Relaxed structures from a DFT study of the aqueous cleavage of the Si-C bond of Si(OSiH3)2(OH)-CH3 (a cluster model of a low-k organosilicate) by F⁻ with NH4⁺; 3 further explicit waters, its parts already together

They can include metastable forms and fragments. Learned potentials proposed many of the starting structures.

The reactants' complex (1 C, 1 F, 20 H, 1 N, 6 O and 3 Si atoms, singlet), relaxed in B3LYP-D4 in a continuum of water:
32
pbc="F F F"
O 0.206 2.241 -0.421
Si -0.975 1.387 0.301
O -1.606 0.279 -0.759
Si -2.383 0.21 -2.215
O -0.353 0.482 1.515
Si -0.531 -0.183 3.006
C -2.294 2.528 0.896
F 2.314 1.034 -1.13
N 1.478 -1.069 -2.46
O 3.091 -0.038 1.104
O -0.221 -2.277 -0.549
O 1.721 -2.374 1.378
H 0.844 -1.596 -1.812
H -3.156 -1.052 -2.259
H -3.294 1.371 -2.362
H -1.387 0.221 -3.314
H -1.454 0.649 3.819
H 0.794 -0.234 3.664
H -1.088 -1.551 2.89
H -3.107 1.962 1.379
H -2.724 3.098 0.057
H -1.889 3.245 1.628
H 2.243 -1.534 1.286
H 2.801 0.403 0.257
H 2.259 -1.668 -2.743
H 1.843 -0.205 -1.957
H 0.955 -0.79 -3.297
H 2.812 0.564 1.811
H 1.051 1.773 -0.716
H -0.743 -1.47 -0.384
H 0.439 -2.318 0.187
H 2.354 -3.085 1.197

The products' complex (1 C, 1 F, 20 H, 1 N, 6 O and 3 Si atoms, singlet), relaxed in B3LYP-D4 in a continuum of water:
32
pbc="F F F"
O 1.117 0.193 -0.273
Si 1.074 -1.381 -0.277
O 0.495 -2.064 1.085
Si -0.006 -1.937 2.644
O 0.259 -2.02 -1.535
Si -0.977 -2.963 -2.068
C -2.59 -0.353 0.312
F 2.575 -1.987 -0.429
N 0.111 2.042 1.368
O 3.189 1.872 -0.318
O -0.105 1.658 -2.152
O 1.152 3.769 -0.759
H 0.622 3.18 -1.343
H 0.997 -2.578 3.529
H -1.306 -2.632 2.788
H -0.157 -0.512 3.024
H -2.019 -2.107 -2.682
H -1.565 -3.728 -0.942
H -0.45 -3.902 -3.086
H -3.624 -0.071 0.067
H -2.517 -1.448 0.385
H -1.913 0.01 -0.473
H 0.55 2.078 2.292
H 0.472 1.206 0.81
H 0.36 2.888 0.822
H -0.906 1.983 1.481
H 2.482 1.168 -0.332
H 3.75 1.685 -1.084
H -1.059 1.56 -2.012
H 0.315 1.047 -1.486
H -2.305 0.095 1.275
H 1.979 3.249 -0.631

An intermediate (1 C, 1 F, 20 H, 1 N, 6 O and 3 Si atoms, singlet), relaxed in B3LYP-D4 in a continuum of water:
32
pbc="F F F"
O -1.235 -0.702 0.442
Si 0.24 -0.733 -0.393
O -0.532 0.009 -1.8
Si -1.02 -0.716 -3.186
O 0.615 -2.104 -1.284
Si 1.221 -3.592 -0.95
C 1.494 0.642 -0.202
F 0.929 -1.612 1.077
N 0.137 2.303 2.609
O -1.174 2.647 -1.59
O 1.075 -0.24 3.356
O -2.057 1.891 0.935
H -1.871 0.936 0.771
H -1.815 0.288 -3.944
H -1.891 -1.896 -2.946
H 0.113 -1.134 -4.052
H 1.234 -4.344 -2.231
H 0.377 -4.337 0.017
H 2.612 -3.528 -0.436
H 0.988 1.619 -0.197
H 2.116 0.562 0.7
H 2.16 0.638 -1.082
H -0.102 2.872 3.428
H -1.177 -1.12 1.314
H 0.889 2.769 2.09
H 0.466 1.356 2.918
H -0.922 1.695 -1.718
H -1.874 2.811 -2.239
H 0.51 -0.693 4.001
H 1.033 -0.795 2.541
H -0.706 2.201 1.983
H -1.833 2.308 0.07
